Relaxed structures from a DFT study of the etch step (*Ge)SiH2(OH) + HF(g) + H2O(g) → *GeH + H2O(g) + SiH2F(OH)(g) (HF breaking the last Si-Ge back bond, with H2O as the proton's relay) on Ge(111), with one H on each top Ge atom

They can include metastable forms, forms that only their symmetry keeps from distorting, and reference structures, such as a clean host or a free molecule. Many lattices were held, and may come from another functional. Learned potentials proposed many of the starting structures, and made any amorphous part.

A slab (1 F, 54 Ge, 23 H, 2 O and 1 Si atoms), relaxed in r2SCAN+rVV10 with the first 27 atoms held:
81
Lattice="11.9997 0 0 -5.9999 10.3921 0 0 0 27.5" pbc="T T F"
H 0 0 6
H 4 0 6
H 8 0 6
H -2 3.464 6
H 2 3.464 6
H 6 3.464 6
H -4 6.928 6
H 0 6.928 6
H 4 6.928 6
Ge 0 0 7.541
Ge 4 0 7.541
Ge 8 0 7.541
Ge -2 3.464 7.541
Ge 2 3.464 7.541
Ge 6 3.464 7.541
Ge -4 6.928 7.541
Ge 0 6.928 7.541
Ge 4 6.928 7.541
Ge 0 2.309 8.358
Ge 4 2.309 8.358
Ge 8 2.309 8.358
Ge -2 5.773 8.358
Ge 2 5.773 8.358
Ge 6 5.773 8.358
Ge -4 9.237 8.358
Ge 0 9.237 8.358
Ge 4 9.237 8.358
Ge 0.001 2.313 10.796
Ge 4.003 2.312 10.794
Ge 7.999 2.313 10.791
Ge -1.998 5.77 10.797
Ge 2.003 5.77 10.799
Ge 6.001 5.774 10.796
Ge -3.996 9.238 10.794
Ge 0.009 9.234 10.794
Ge 4.003 9.235 10.797
Ge 2.004 1.155 11.61
Ge 6.003 1.152 11.605
Ge 9.999 1.156 11.604
Ge 0.003 4.619 11.626
Ge 4.005 4.618 11.622
Ge 8.001 4.619 11.618
Ge -1.994 8.082 11.604
Ge 2.007 8.078 11.622
Ge 6.007 8.082 11.614
Ge 6.016 1.166 14.045
Ge 9.986 1.166 14.046
Ge -1.995 8.071 14.044
Ge 2.006 1.164 14.056
Ge 0.003 4.616 14.073
Ge 4.011 4.635 14.067
Ge 7.998 4.616 14.062
Ge 2.019 8.07 14.069
Ge 5.993 8.063 14.056
Ge -3.992 6.925 14.841
Ge -1.983 10.387 14.807
Ge 2.003 10.384 14.844
Ge 5.992 10.39 14.795
Ge -2 3.467 14.856
Ge 2.013 3.471 14.853
Ge 6.002 3.463 14.861
Ge 0.006 6.929 14.851
Ge 4.008 6.929 14.914
H 4.049 0.004 16.372
H 8.01 0.008 16.394
H 11.946 0.032 16.358
H 6.014 3.429 16.405
H 2.013 3.45 16.402
H 9.993 3.456 16.406
H -3.957 6.929 16.386
H -0.022 6.934 16.401
Si 4.149 6.852 17.298
H -4.788 9.92 17.484
H -3.263 9.736 17.576
O 5.461 5.979 17.715
H 2.918 6.185 17.793
H 4.201 8.245 17.821
H 6.218 6.432 18.133
O -4.085 9.598 18.07
H -4.326 8.184 18.565
F 7.497 7.281 18.883

A slab (1 F, 54 Ge, 23 H, 2 O and 1 Si atoms), relaxed in r2SCAN+rVV10 with the first 27 atoms held:
81
Lattice="11.9997 0 0 -5.9999 10.3921 0 0 0 27.5" pbc="T T F"
H 0 0 6
H 4 0 6
H 8 0 6
H -2 3.464 6
H 2 3.464 6
H 6 3.464 6
H -4 6.928 6
H 0 6.928 6
H 4 6.928 6
Ge 0 0 7.541
Ge 4 0 7.541
Ge 8 0 7.541
Ge -2 3.464 7.541
Ge 2 3.464 7.541
Ge 6 3.464 7.541
Ge -4 6.928 7.541
Ge 0 6.928 7.541
Ge 4 6.928 7.541
Ge 0 2.309 8.358
Ge 4 2.309 8.358
Ge 8 2.309 8.358
Ge -2 5.773 8.358
Ge 2 5.773 8.358
Ge 6 5.773 8.358
Ge -4 9.237 8.358
Ge 0 9.237 8.358
Ge 4 9.237 8.358
Ge -0.001 2.316 10.795
Ge 4.003 2.326 10.799
Ge 7.995 2.309 10.792
Ge -1.996 5.771 10.797
Ge 2.009 5.78 10.8
Ge 5.989 5.768 10.792
Ge -4.002 9.236 10.793
Ge 0.013 9.232 10.802
Ge 3.987 9.233 10.793
Ge 2.005 1.156 11.594
Ge 5.996 1.152 11.61
Ge 9.999 1.155 11.603
Ge 0.009 4.623 11.62
Ge 7.998 4.619 11.605
Ge -1.997 8.084 11.605
Ge 5.993 8.08 11.589
Ge 3.999 4.628 11.652
Ge 2.006 8.077 11.657
Ge 2.024 1.174 14.036
Ge 9.968 1.165 14.05
Ge 5.871 8.006 14.026
Ge 6.011 1.157 14.054
Ge 0.011 4.62 14.066
Ge 7.988 4.582 14.053
Ge 4.002 4.74 14.101
Ge 2.123 8.016 14.111
Ge -1.966 8.079 14.052
Ge 7.975 6.935 14.71
Ge 6.002 10.365 14.7
Ge -1.99 3.469 14.847
Ge 2.032 3.481 14.833
Ge 5.962 3.47 14.836
Ge 0.046 6.935 14.839
Ge -1.992 10.389 14.827
Ge 1.996 10.354 14.834
Ge 4.029 6.923 15.284
H 7.955 6.901 16.317
H 5.99 10.388 16.31
H 8.012 0.037 16.388
H 1.996 3.431 16.386
H 6.014 3.459 16.39
H 9.995 3.457 16.399
H -0.014 6.907 16.395
H -2.007 10.386 16.383
H 7.035 7.743 16.986
H 6.268 9.204 16.976
H 2.22 8.096 17.61
O 6.493 8.391 17.561
H 5.636 7.962 17.847
H 2.795 5.672 18.01
Si 2.811 7.062 18.472
F 4.372 7.502 18.723
O 2.122 7.063 19.951
H 1.785 7.89 20.302

A slab (1 F, 54 Ge, 23 H, 2 O and 1 Si atoms), relaxed in r2SCAN+rVV10 with the first 27 atoms held:
81
Lattice="11.9997 0 0 -5.9999 10.3921 0 0 0 27.5" pbc="T T F"
H 0 0 6
H 4 0 6
H 8 0 6
H -2 3.464 6
H 2 3.464 6
H 6 3.464 6
H -4 6.928 6
H 0 6.928 6
H 4 6.928 6
Ge 0 0 7.541
Ge 4 0 7.541
Ge 8 0 7.541
Ge -2 3.464 7.541
Ge 2 3.464 7.541
Ge 6 3.464 7.541
Ge -4 6.928 7.541
Ge 0 6.928 7.541
Ge 4 6.928 7.541
Ge 0 2.309 8.358
Ge 4 2.309 8.358
Ge 8 2.309 8.358
Ge -2 5.773 8.358
Ge 2 5.773 8.358
Ge 6 5.773 8.358
Ge -4 9.237 8.358
Ge 0 9.237 8.358
Ge 4 9.237 8.358
Ge 0 2.313 10.794
Ge 4.005 2.322 10.799
Ge 7.998 2.308 10.792
Ge -1.995 5.77 10.795
Ge 2.012 5.778 10.798
Ge 5.992 5.764 10.792
Ge -3.998 9.235 10.793
Ge 0.017 9.231 10.802
Ge 3.992 9.231 10.792
Ge 2.006 1.155 11.596
Ge 5.999 1.15 11.609
Ge 10.001 1.151 11.601
Ge 0.01 4.621 11.612
Ge 8.002 4.617 11.605
Ge -1.993 8.082 11.604
Ge 5.999 8.077 11.588
Ge 4 4.623 11.652
Ge 2.01 8.074 11.656
Ge 2.026 1.171 14.04
Ge 9.971 1.162 14.048
Ge 5.871 8.004 14.023
Ge 6.011 1.156 14.052
Ge 0.012 4.617 14.055
Ge 7.988 4.585 14.053
Ge 4.002 4.735 14.102
Ge 2.122 8.014 14.11
Ge -1.966 8.078 14.051
Ge 7.974 6.938 14.716
Ge 6.004 10.359 14.701
Ge -1.989 3.468 14.841
Ge 2.03 3.479 14.833
Ge 5.964 3.468 14.837
Ge 0.045 6.929 14.835
Ge -1.988 10.387 14.831
Ge 1.997 10.353 14.829
Ge 4.029 6.919 15.28
H 7.95 6.911 16.324
H 5.985 10.371 16.311
H 8.018 0.04 16.383
H 1.987 3.431 16.386
H -1.995 3.457 16.394
H 6.019 3.454 16.391
H -0.013 6.896 16.391
H -1.999 10.385 16.387
H 6.993 7.722 17
H 6.226 9.181 16.984
H 2.189 8.147 17.547
O 6.44 8.365 17.568
H 5.578 7.933 17.838
H 2.686 5.711 17.979
Si 2.728 7.103 18.431
F 4.295 7.5 18.717
O 1.999 7.136 19.891
H 1.682 7.976 20.229

A slab (1 F, 54 Ge, 23 H, 2 O and 1 Si atoms), relaxed in r2SCAN+rVV10 with the first 27 atoms held:
81
Lattice="11.9997 0 0 -5.9999 10.3921 0 0 0 27.5" pbc="T T F"
H 0 0 6
H 4 0 6
H 8 0 6
H -2 3.464 6
H 2 3.464 6
H 6 3.464 6
H -4 6.928 6
H 0 6.928 6
H 4 6.928 6
Ge 0 0 7.541
Ge 4 0 7.541
Ge 8 0 7.541
Ge -2 3.464 7.541
Ge 2 3.464 7.541
Ge 6 3.464 7.541
Ge -4 6.928 7.541
Ge 0 6.928 7.541
Ge 4 6.928 7.541
Ge 0 2.309 8.358
Ge 4 2.309 8.358
Ge 8 2.309 8.358
Ge -2 5.773 8.358
Ge 2 5.773 8.358
Ge 6 5.773 8.358
Ge -4 9.237 8.358
Ge 0 9.237 8.358
Ge 4 9.237 8.358
Ge 0.003 2.31 10.792
Ge 4.002 2.309 10.791
Ge 7.999 2.311 10.792
Ge -1.998 5.772 10.793
Ge 2.005 5.776 10.799
Ge 6 5.779 10.798
Ge -4.005 9.233 10.794
Ge 0.006 9.233 10.795
Ge 4.003 9.231 10.801
Ge 2.004 1.151 11.604
Ge 6.002 1.152 11.604
Ge 10.002 1.154 11.599
Ge 0.004 4.618 11.609
Ge 4.004 4.615 11.616
Ge 8.001 4.619 11.608
Ge -1.998 8.083 11.601
Ge 2.004 8.081 11.636
Ge 6.003 8.083 11.644
Ge 2.012 1.155 14.046
Ge 6.001 1.156 14.044
Ge 10.003 1.161 14.036
Ge 8.004 4.623 14.049
Ge -2.004 8.079 14.039
Ge 0.006 4.614 14.052
Ge 4.007 4.613 14.057
Ge 2.007 8.082 14.088
Ge 6.014 8.077 14.1
Ge 0.005 0.014 14.827
Ge 8.007 0.015 14.833
Ge -1.997 3.464 14.832
Ge 2.007 3.459 14.844
Ge 6.011 3.461 14.842
Ge -0.009 6.925 14.833
Ge -1.989 10.383 14.833
Ge -3.98 6.919 14.867
Ge 4.01 6.914 14.851
H 0.005 0.103 16.38
H 8.018 0.06 16.382
H 2.006 3.437 16.393
H 6.016 3.448 16.392
H -1.991 3.452 16.383
H -3.937 6.897 16.409
H -0.061 6.913 16.385
H 4.023 6.87 16.39
H -1.979 10.377 16.385
H 2.017 8.247 17.529
H 5.94 8.992 17.708
H 2.011 5.783 17.845
O 6.064 8.051 17.867
H 5.305 7.791 18.403
Si 2.094 7.111 18.468
F 3.542 7.225 19.159
O 0.934 7.174 19.604
H 0.682 8.019 19.98

A slab (1 F, 54 Ge, 23 H, 2 O and 1 Si atoms), relaxed in r2SCAN+rVV10 with the first 27 atoms held:
81
Lattice="11.9997 0 0 -5.9999 10.3921 0 0 0 27.5" pbc="T T F"
H 0 0 6
H 4 0 6
H 8 0 6
H -2 3.464 6
H 2 3.464 6
H 6 3.464 6
H -4 6.928 6
H 0 6.928 6
H 4 6.928 6
Ge 0 0 7.541
Ge 4 0 7.541
Ge 8 0 7.541
Ge -2 3.464 7.541
Ge 2 3.464 7.541
Ge 6 3.464 7.541
Ge -4 6.928 7.541
Ge 0 6.928 7.541
Ge 4 6.928 7.541
Ge 0 2.309 8.358
Ge 4 2.309 8.358
Ge 8 2.309 8.358
Ge -2 5.773 8.358
Ge 2 5.773 8.358
Ge 6 5.773 8.358
Ge -4 9.237 8.358
Ge 0 9.237 8.358
Ge 4 9.237 8.358
Ge -0.002 2.312 10.794
Ge 4.001 2.313 10.795
Ge 7.997 2.307 10.794
Ge -1.997 5.772 10.794
Ge 2.001 5.777 10.797
Ge 6.001 5.774 10.795
Ge -4.004 9.237 10.794
Ge 0.001 9.238 10.796
Ge 4 9.236 10.794
Ge 2.001 1.155 11.602
Ge 5.998 1.153 11.621
Ge 9.999 1.153 11.608
Ge 0.004 4.619 11.617
Ge 4.002 4.621 11.616
Ge 8.003 4.617 11.608
Ge -2.001 8.083 11.607
Ge 2.002 8.084 11.619
Ge 6 8.081 11.619
Ge 1.992 1.159 14.042
Ge 9.995 1.157 14.048
Ge 8.002 4.609 14.05
Ge -1.994 8.074 14.049
Ge 6.007 1.157 14.069
Ge 0.001 4.615 14.062
Ge 4.003 4.629 14.059
Ge 2.015 8.076 14.064
Ge 5.987 8.08 14.063
Ge -0.004 0.005 14.83
Ge 2.007 3.464 14.844
Ge 0.009 6.925 14.846
Ge 8 6.921 14.822
Ge -2.006 10.389 14.818
Ge -1.999 3.461 14.85
Ge 6 3.468 14.853
Ge 4.003 6.924 14.9
Ge 2.007 10.385 14.853
H 0 0.043 16.376
H 2.01 3.452 16.395
H 6.019 3.466 16.402
H 10 3.454 16.399
H -3.975 6.889 16.375
H 0 6.925 16.396
H -2.017 10.381 16.38
H 2.021 10.39 16.403
Si 4.136 6.931 17.291
H -3.538 9.513 17.548
H 4.384 5.538 17.736
O 5.4 7.865 17.778
H -4.577 8.398 17.828
H 2.856 7.422 17.865
H 5.227 8.727 18.203
O -4.098 9.138 18.24
H -5.315 9.958 18.717
F 5.78 10.244 18.934

A slab (1 F, 54 Ge, 23 H, 2 O and 1 Si atoms), relaxed in r2SCAN+rVV10 with the first 27 atoms held:
81
Lattice="11.9997 0 0 -5.9999 10.3921 0 0 0 27.5" pbc="T T F"
H 0 0 6
H 4 0 6
H 8 0 6
H -2 3.464 6
H 2 3.464 6
H 6 3.464 6
H -4 6.928 6
H 0 6.928 6
H 4 6.928 6
Ge 0 0 7.541
Ge 4 0 7.541
Ge 8 0 7.541
Ge -2 3.464 7.541
Ge 2 3.464 7.541
Ge 6 3.464 7.541
Ge -4 6.928 7.541
Ge 0 6.928 7.541
Ge 4 6.928 7.541
Ge 0 2.309 8.358
Ge 4 2.309 8.358
Ge 8 2.309 8.358
Ge -2 5.773 8.358
Ge 2 5.773 8.358
Ge 6 5.773 8.358
Ge -4 9.237 8.358
Ge 0 9.237 8.358
Ge 4 9.237 8.358
Ge 0.007 2.308 10.797
Ge 3.993 2.301 10.795
Ge 8.003 2.307 10.783
Ge -1.996 5.78 10.797
Ge 1.998 5.774 10.791
Ge 6.001 5.779 10.795
Ge -3.998 9.237 10.804
Ge -0.005 9.234 10.797
Ge 4.009 9.233 10.796
Ge 2 1.15 11.641
Ge 6.005 1.155 11.597
Ge 10.002 1.153 11.597
Ge 0.003 4.617 11.614
Ge 4.001 4.614 11.592
Ge 8.003 4.615 11.591
Ge -2.001 8.083 11.643
Ge 2.002 8.083 11.603
Ge 6.008 8.081 11.638
Ge 6 1.146 14.035
Ge 10.008 1.149 14.033
Ge 3.99 4.623 14.031
Ge 8.011 4.624 14.025
Ge 1.996 8.084 14.044
Ge 2.002 1.144 14.095
Ge 0.001 4.617 14.058
Ge -2 8.09 14.098
Ge 6.005 8.085 14.092
Ge 8.008 0.006 14.825
Ge 2.002 3.463 14.849
Ge 6.006 3.468 14.792
Ge 9.998 3.454 14.822
Ge 3.992 6.926 14.845
Ge 4.019 0.01 14.872
Ge 11.988 0.005 14.874
Ge 0.006 6.924 14.851
Ge 8.005 6.91 14.863
H 8.008 0.005 16.377
H 11.906 0.049 16.413
H 4.116 0.063 16.409
H 9.991 3.446 16.374
H 2.019 3.484 16.399
H 6.009 3.482 16.36
H 8.018 6.782 16.402
H 0.039 6.917 16.401
Si 3.971 6.776 17.213
F -3.916 9.263 17.248
H 5.592 5.169 17.302
H 2.75 6.062 17.669
O 5.338 5.983 17.759
H 4.039 8.1 17.873
H -4.325 8.688 17.91
H 6.503 7.039 18.547
O 7.015 7.768 18.958
H 7.649 7.352 19.549

A slab (1 F, 54 Ge, 23 H, 2 O and 1 Si atoms), relaxed in r2SCAN+rVV10 with the first 27 atoms held:
81
Lattice="11.9997 0 0 -5.9999 10.3921 0 0 0 27.5" pbc="T T F"
H 0 0 6
H 4 0 6
H 8 0 6
H -2 3.464 6
H 2 3.464 6
H 6 3.464 6
H -4 6.928 6
H 0 6.928 6
H 4 6.928 6
Ge 0 0 7.541
Ge 4 0 7.541
Ge 8 0 7.541
Ge -2 3.464 7.541
Ge 2 3.464 7.541
Ge 6 3.464 7.541
Ge -4 6.928 7.541
Ge 0 6.928 7.541
Ge 4 6.928 7.541
Ge 0 2.309 8.358
Ge 4 2.309 8.358
Ge 8 2.309 8.358
Ge -2 5.773 8.358
Ge 2 5.773 8.358
Ge 6 5.773 8.358
Ge -4 9.237 8.358
Ge 0 9.237 8.358
Ge 4 9.237 8.358
Ge -0.008 2.307 10.798
Ge 4.001 2.309 10.791
Ge 8.008 2.304 10.8
Ge -2.001 5.774 10.793
Ge 1.999 5.774 10.79
Ge 6.001 5.773 10.79
Ge -3.998 9.24 10.793
Ge 0 9.239 10.796
Ge 3.998 9.247 10.798
Ge 2 1.158 11.606
Ge 6.002 1.157 11.612
Ge 0.001 4.619 11.605
Ge 4.001 4.619 11.601
Ge 8 4.618 11.607
Ge -1.999 8.082 11.614
Ge 2.003 8.082 11.607
Ge 6 8.083 11.599
Ge 10.002 1.154 11.658
Ge 2.002 1.155 14.046
Ge -0.003 4.616 14.044
Ge 4.004 4.62 14.039
Ge 8.006 4.608 14.049
Ge 2.006 8.088 14.048
Ge 5.992 8.089 14.04
Ge 6.008 1.152 14.054
Ge 10 1.158 14.118
Ge -1.988 8.087 14.061
Ge 4.004 0.006 14.838
Ge 2.003 3.467 14.826
Ge 6.001 3.464 14.84
Ge 0.015 6.92 14.836
Ge 7.999 6.925 14.811
Ge -1.994 3.477 14.868
Ge 4 6.921 14.852
Ge -5.984 10.389 14.857
Ge 1.996 10.385 14.869
H 4.007 0.002 16.389
H -1.991 3.549 16.409
H 2.011 3.476 16.377
H 6.006 3.471 16.391
H 0.021 6.915 16.388
H 7.988 6.925 16.378
H -5.908 10.345 16.401
H 1.944 10.347 16.411
Si 4.124 6.858 17.235
H 6.332 7.422 17.325
F 9.984 1.238 17.54
H 4.102 5.447 17.702
O 5.504 7.623 17.782
H 3.02 7.605 17.88
H 10.365 0.595 18.151
H 5.279 9.137 18.663
O 4.99 9.951 19.126
H 5.768 10.29 19.577

A slab (1 F, 54 Ge, 23 H, 2 O and 1 Si atoms), relaxed in r2SCAN+rVV10 with the first 27 atoms held:
81
Lattice="11.9997 0 0 -5.9999 10.3921 0 0 0 27.5" pbc="T T F"
H 0 0 6
H 4 0 6
H 8 0 6
H -2 3.464 6
H 2 3.464 6
H 6 3.464 6
H -4 6.928 6
H 0 6.928 6
H 4 6.928 6
Ge 0 0 7.541
Ge 4 0 7.541
Ge 8 0 7.541
Ge -2 3.464 7.541
Ge 2 3.464 7.541
Ge 6 3.464 7.541
Ge -4 6.928 7.541
Ge 0 6.928 7.541
Ge 4 6.928 7.541
Ge 0 2.309 8.358
Ge 4 2.309 8.358
Ge 8 2.309 8.358
Ge -2 5.773 8.358
Ge 2 5.773 8.358
Ge 6 5.773 8.358
Ge -4 9.237 8.358
Ge 0 9.237 8.358
Ge 4 9.237 8.358
Ge -0.003 2.311 10.795
Ge 3.999 2.312 10.794
Ge 7.997 2.313 10.794
Ge -2.004 5.768 10.796
Ge 2.002 5.771 10.797
Ge 6.002 5.77 10.797
Ge -4 9.237 10.792
Ge 0.006 9.234 10.792
Ge 4.001 9.235 10.796
Ge 2 1.155 11.607
Ge 5.999 1.151 11.605
Ge 9.996 1.155 11.609
Ge 0.001 4.619 11.616
Ge 4.003 4.618 11.622
Ge 7.999 4.616 11.631
Ge -1.997 8.081 11.599
Ge 2.005 8.079 11.618
Ge 6.005 8.08 11.612
Ge 6.01 1.164 14.045
Ge -2.001 8.069 14.038
Ge 2 1.163 14.052
Ge 9.985 1.164 14.051
Ge -0.001 4.615 14.061
Ge 4.006 4.63 14.067
Ge 7.994 4.613 14.078
Ge 2.011 8.072 14.063
Ge 5.99 8.061 14.055
Ge -3.997 6.926 14.846
Ge 0.001 6.926 14.839
Ge -1.99 10.385 14.803
Ge 1.998 10.385 14.841
Ge 5.991 10.387 14.801
Ge -2 3.465 14.858
Ge 2.006 3.47 14.851
Ge 5.996 3.459 14.865
Ge 3.999 6.927 14.903
H 7.998 0.006 16.392
H 11.956 0.032 16.365
H 5.997 3.414 16.409
H -1.99 3.455 16.407
H 2.002 3.451 16.402
H -3.95 6.939 16.391
H -0.021 6.929 16.39
H -1.966 10.387 16.368
Si 4.213 6.898 17.278
H -3.265 9.623 17.546
H -4.789 9.834 17.51
O 5.512 5.97 17.62
H 4.384 8.298 17.759
H 2.973 6.333 17.869
H 6.249 6.373 18.12
O -4.071 9.497 18.068
H -4.322 8.093 18.604
F 7.49 7.203 18.948

A slab (1 F, 54 Ge, 23 H, 2 O and 1 Si atoms), relaxed in r2SCAN+rVV10 with the first 27 atoms held:
81
Lattice="11.9997 0 0 -5.9999 10.3921 0 0 0 27.5" pbc="T T F"
H 0 0 6
H 4 0 6
H 8 0 6
H -2 3.464 6
H 2 3.464 6
H 6 3.464 6
H -4 6.928 6
H 0 6.928 6
H 4 6.928 6
Ge 0 0 7.541
Ge 4 0 7.541
Ge 8 0 7.541
Ge -2 3.464 7.541
Ge 2 3.464 7.541
Ge 6 3.464 7.541
Ge -4 6.928 7.541
Ge 0 6.928 7.541
Ge 4 6.928 7.541
Ge 0 2.309 8.358
Ge 4 2.309 8.358
Ge 8 2.309 8.358
Ge -2 5.773 8.358
Ge 2 5.773 8.358
Ge 6 5.773 8.358
Ge -4 9.237 8.358
Ge 0 9.237 8.358
Ge 4 9.237 8.358
Ge 0.001 2.312 10.796
Ge 4 2.311 10.794
Ge 8.001 2.307 10.795
Ge -1.999 5.773 10.795
Ge 2.002 5.777 10.797
Ge 5.998 5.773 10.795
Ge -3.999 9.241 10.794
Ge 0.005 9.232 10.793
Ge 4 9.236 10.796
Ge 6.001 1.149 11.603
Ge 2.002 1.157 11.614
Ge 10.004 1.153 11.616
Ge 0.004 4.621 11.617
Ge 4 4.618 11.614
Ge 8 4.617 11.61
Ge -1.997 8.083 11.606
Ge 2.005 8.083 11.627
Ge 6.004 8.083 11.609
Ge 6.002 1.148 14.041
Ge -1.993 8.084 14.046
Ge 10 1.143 14.062
Ge 2.002 1.151 14.057
Ge 0.008 4.621 14.062
Ge 3.998 4.625 14.056
Ge 7.989 4.619 14.055
Ge 2.012 8.076 14.074
Ge 5.984 8.078 14.051
Ge 5.992 3.45 14.833
Ge 9.999 3.462 14.82
Ge -3.999 6.938 14.822
Ge -5.994 10.385 14.85
Ge -1.994 10.389 14.838
Ge 2.005 3.459 14.851
Ge 0.002 6.929 14.85
Ge 4.005 6.919 14.895
Ge 1.997 10.39 14.851
H 7.994 0.01 16.401
H 5.998 3.403 16.378
H -1.997 3.459 16.382
H 2.008 3.456 16.401
H -0.012 6.926 16.4
H -3.974 6.969 16.375
H -5.988 10.388 16.399
H -1.984 10.385 16.387
Si 4.137 6.871 17.275
H 8.534 4.308 17.526
O 5.448 5.98 17.718
H 7.514 5.447 17.77
H 2.887 6.298 17.838
H 4.309 8.263 17.76
O 7.974 4.71 18.204
H 5.305 5.126 18.17
H 6.758 3.912 18.704
F 5.853 3.638 18.935
